* [Zn(H3SiO4)(H2O)5]⁺ in aqueous solution, octahedral, singlet, ligand bound by 1 O, protonated at O ×3; ligand, in any protonation state: silicate: B3LYP-D4/C-PCM with no outer waters highest harmonic wavenumber 3830 cm-1
* MnP-type NiSi(010) / Si-terminated fluorite NiSi2(111) junction, stack order bottom → top, 4:9 coincidence-lattice match, strained by at most 1.7%, twist angle 13° between consecutive crystals' close-packed rows: PBEsol + Landauer transport (remark: the same calculation in r2SCAN missed its lab check on sharp joins of pure metals; an idealized interface) specific resistance 2.97 fΩ m², mean electron reflection probability (incident from the lower NiSi) 62.5 %, mean electron reflection probability (incident from the upper NiSi2) 64.2 %, Landauer conductance per area 0.2130 ×10¹⁵ S/m²
* Al(CH3)Cl/Rh(211): r²SCAN+rVV10//rev-vdW-DF2 (remark: the same calculation in rev-vdW-DF2 missed its lab check; some starts fell apart, so it may be short-lived; the slab's lower magnetic state isn't used) formation energy (against Al(s), CH4(g), HCl(g) and H2(g)) -3.43 eV
* anion-substituted WZ AlN ([P] = 2.08% of anions), Al48PN47 cell at its equilibrium lattice parameters: GGA-PBEsol static permittivity perpendicular to c (at fixed strain) 8.44, static permittivity along c (at fixed strain) 10.11
* dissociation of adsorbed NH3 into adsorbed NH2 and H on Cu(111): optB88-vdW//rev-vdW-DF2 (remark: the same calculation in rev-vdW-DF2 missed its lab check) activation barrier from the adsorbed reactant 1.69 eV, energy of the transition state relative to the gas-phase reactant 1.01 eV
* In-Ga-Zn oxide (amorphous, 2:1:1 metal atomic ratio), Ga atom (neighbours O at 1.82, 1.85 and 1.92 Å; H at 1.61 Å; nearest metal Zn at 2.79 Å; 1.61 Å from the defect) at an O vacancy holding one H (charge +1; as H on metal; the missing O was bonded to 1 Ga and 2 Zn; nearest metals Ga at 1.9 Å, Zn at 2.0 Å, Zn at 2.8 Å, Zn at 3.0 Å and Zn at 3.3 Å): HSE06 ΔSCF on r²SCAN geometries (remark: not checked against measurements; a learned potential made the glass; without the cell's charged background, about 0.2 eV higher per unit of positive charge) core-level Ga 2p binding-energy shift (relative to its element's mean in the defect-free film) 0.63 eV
* wurtzite AlN with Mg on 8.33% of the cation sites and Sn on 8.33% of the cation sites, stress-free, one quasi-random Al40Mg4Sn4N48 cell: HSE06 hybrid DFT (remark: the same calculation in r2SCAN+rVV10 missed its lab check) electromechanical coupling kt² 8.4 %
* amorphous HfO2 with 6.7 OH per nm², reaction imidazole → N2C3H3* + H* (by N-H scission), 1.19 nm² cell, gas at 10 Pa: transition-state theory on r²SCAN+rVV10 (remark: this method missed its lab check on sticking probabilities; one patch of a glass that a learned potential made; the product can fall back, so it assumes a further step that takes 1 s; with estimated vibrations) log10 of the net rate per site in s⁻¹, ignoring competing reactions (150 °C) -6.0, log10 of the net rate per site in s⁻¹, ignoring competing reactions (250 °C) -5.1, log10 of the net rate per site in s⁻¹, ignoring competing reactions (350 °C) -6.1, log10 of the net rate per site in s⁻¹, ignoring competing reactions (450 °C) -7.2
* wurtzite aluminum nitride, Zn dopant on an Al site, N↑ − N↓ equivalent to 2 μB at q = +1 and 1 μB at q = 0: HSE06 hybrid DFT (remark: such values missed their lab check) emission width at 0 K (electron capture at charge +1) 0.44 eV
* pyridine adsorbed on fluorinated anatase TiO2(101), with 5.2 terminal F and 5.2 bridging F per nm², coverage 0.86 × 10¹⁴ cm⁻², molecular state: r²SCAN+rVV10 shortest bond from adsorbate N to surface Ti 2.28 Å
* gaseous Hf(MeCp)(NMe2)3, name: tris(dimethylamido)(methylcyclopentadienyl)hafnium: B2GP-PLYP-D3(BJ)//ωB97X-D3(BJ) (remark: not checked against measurements) vertical ionization energy 7.12 eV, adiabatic ionization energy 6.66 eV
* 4H-silicon carbide [No. 186], Sr dopant on a Si site, polytype 4H, cubic (k) Si site, charge state -2, N_def = 1E20 cm^-3, direction-averaged, carrier scattering of phonons omitted: r²SCAN + T-matrix and Boltzmann transport (remark: this method missed its lab check on dopants that give free carriers; may not be converged in the phonon mesh) lattice thermal conductivity at 300 K (with only the defect's mass change) 203 W/(m K)
* zinc-blende GeSi, Bi dopant on a Ge site, ordered model, q = +1, n_def = 1×10²⁰ cm⁻³, T = 300 K, BTE-RTA without phonon-carrier scattering: HSE06 (partly with r²SCAN force constants) + T-matrix and Boltzmann transport (remark: the same calculation in r2SCAN missed its lab check on dopants that give free carriers; the real, disordered material conducts heat much less well) phonon frequency (below which 50% of the heat is carried) 1.6 THz, phonon mean free path (below which 50% of the heat is carried) 190 nm
* copper dialuminide [No. 140], interstitial O-O pair, θ phase, 96-site supercell, O–O distance 4.42 Å, no common host neighbours, each O coordinated by 4 Al: r2SCAN meta-GGA (remark: not checked against measurements) binding energy (positive if they attract) -0.083 eV
* iridium [No. 225], Sn solute atom at an Ir lattice site, coherent TB on (111),: PBEsol on r²SCAN geometries (remark: not checked against measurements) segregation energy (on the site nearest the fault plane, negative if bound) -0.104 eV, segregation energy (on the lowest site near the fault, negative if bound) -0.095 eV
* ZrRhSn [No. 189], r²SCAN geometry: LAK + Boltzmann transport with a constant relaxation time (remark: the same calculation in r2SCAN missed its lab check on Hall coefficients for a constant mean free path; so anisotropic that a polycrystal's value can lie far from the mean; numerically unsure, as it hardly conducts in one direction) ordinary weak-field Hall coefficient at 295 K (negative if electron-like) (field along a) 12.0 ×10⁻¹⁰ m³/C, ordinary weak-field Hall coefficient at 295 K (negative if electron-like) (field along c) 20.8 ×10⁻¹⁰ m³/C, ordinary weak-field Hall coefficient at 295 K (negative if electron-like) (averaged over directions) 15.0 ×10⁻¹⁰ m³/C
* Ru(0001), with a quarter layer of O in hcp hollows (2×2), F atom (bonded to Ru of the surface; one of 2 alike) of reacted XeF2 (split into Xe (on Ru) and 2 × F (on Ru)), coverage 0.99 per nm²: RPBE ΔSCF on r²SCAN+rVV10 geometries (remark: not checked against measurements; other products may be lower) core-level F 1s binding-energy shift (relative to F bonded to Xe in gaseous XeF2, after adding the adsorbate-free surface's work function) -4.14 eV
* amorphous Si3N4 with surface densities of 4.3 NH2 and 4.3 NH per nm², reaction N-H* + MoO2Cl2 → N-MoO2Cl* + HCl at a full inhibitor layer of HCOOH (bound by HCOOH + NH2* → CHO2* + NH3; 4.3 per nm²), A = 1.16 nm² per cell: r²SCAN+rVV10 (remark: not checked against measurements; its edge-sharing tetrahedra may be unusually reactive; one patch of a glass that a learned potential made; the separated products may be too high; the slab has a lower form) reaction energy (from the separated reactants to the separated products) -0.03 eV
* amorphous Ga2O3 (a-Ga2O3), Ga atom (neighbours O at 1.85, 1.90 and 1.93 Å; H at 1.76 Å; nearest metal Ga at 2.89 Å; 1.75 Å from the defect) at an O vacancy holding one H (charge 0; as H on metal; the missing O was bonded to 3 Ga; nearest metals Ga at 1.7 Å, Ga at 1.8 Å, Ga at 2.1 Å, Ga at 3.4 Å and Ga at 3.4 Å): r2SCAN meta-GGA (remark: not checked against measurements; a learned potential made the glass; this method's Ga and In couplings were 30 to 70% too small in two measured radicals; the isotropic part lacks core polarization; this form is never the stable one in HSE06) isotropic ⁶⁹Ga hyperfine coupling 491 MHz, principal ⁶⁹Ga hyperfine value (smallest in size) 465 MHz, principal ⁶⁹Ga hyperfine value (middle in size) 467 MHz, principal ⁶⁹Ga hyperfine value (largest in size) 541 MHz
* CoSi2 [Fm-3m], free-standing 0.62 nm diameter [110] nanowire, 9 atoms per repeat, as Co3Si6, 300 K, current along the wire: r2SCAN meta-GGA (remark: not checked against measurements; magnetic here, unlike the bulk, perhaps spuriously; functionals differ widely on its moments; another spin state competes; the k-mesh may miscount a channel) ballistic conductance (Fermi level shifted by -0.2 eV) 2.54 G₀, ballistic conductance (Fermi level shifted by -0.1 eV) 2.79 G₀, ballistic conductance (Fermi level shifted by +0.1 eV) 2.57 G₀, ballistic conductance (Fermi level shifted by +0.2 eV) 2.49 G₀
* Σ29 (520)[001] symmetric tilt grain boundary in bcc Ta: r2SCAN meta-GGA (remark: not checked against measurements) work of separation to the crystal's plain, relaxed faces 3.85 J/m², work of cleaving the perfect crystal on the boundary's planes 5.50 J/m²
* bare Ru(0001) versus amorphous Si3N4 with 4.3 NH2 and 4.3 NH per nm², initial uptake of bis(ethylcyclopentadienyl)ruthenium after the inhibitor acetic acid (100 Pa; a full layer wherever it stays), precursor at 10 Pa: transition-state theory on rev-vdW-DF2//r²SCAN+rVV10 (no better than guessing on published processes) (remark: this method missed its lab check on sticking probabilities; first steps on ideal surfaces, not a film's selectivity; one patch of a glass that a learned potential made; the slab has a lower form; this approach missed its lab check on selectivity; uptake on Ru(0001) is rough; uptake on Si3N4 may be too low) log10 of the uptake rate on Ru(0001) over that on Si3N4 (150 °C) -11.2, log10 of the uptake rate on Ru(0001) over that on Si3N4 (250 °C) -9.1, log10 of the uptake rate on Ru(0001) over that on Si3N4 (350 °C) -7.6
* cleavage of the Si–N bond of the silicon nitride cluster model Si(NH2)2F-NH2 by HF in aqueous solution, plus 3 explicit H2O, etchant conc. 1 M, proceeding associatively on a path other than the lowest found: ωB97M-V/C-PCM//B3LYP-D4 (remark: this method missed its lab check; ωB97M-V's Si-N barriers are far below those from measured etch rates) Gibbs energy barrier at 25 °C (largest rise from the reactants or any minimum reached first) 45.7 kJ/mol
* H:Si(001)-2×1, band of the Si-H stretch of SiH bonded to three Si (one mode per cell) at the reacting site after the step BH3(g) + H* → BH2* + H2(g) (at a surface Ge atom next to Si), in-plane cell area of 2.4 nm²: r²SCAN+rVV10 (remark: not checked against measurements; this method's intensities are noisy on Si and Ge, and weak ones by twofold or more; the product may have lower forms) infrared intensity (per cell, field normal to the surface) 11 km/mol